Computed values

Q: What does SCAN give for a neutral missing Pt atom in PtTiS4 in No. 164 (periodic cell with 24 atoms)?
A: The density of states within about 0.4 eV of the Fermi level is 0.346 states/eV per atom.

Q: What does DFT (PBE) give for Al4CuPt in No. 123?
A: The density of states within about 0.4 eV of the Fermi level is 0.346 states/eV per atom.